Simulation summary

Q: What does rSCAN give for GeHfO₃ (R3m, rhombohedral)?
A: The formation energy is -2.7 eV per atom.